Calculations on the Zr-Co compound Zr2Co in I4/mmm with WC yield a calculated VBM–CBM gap of 0.00 eV. Experimentally, Zr2Co (I4/mcm) has a band gap of 0 eV (a metal, no gap).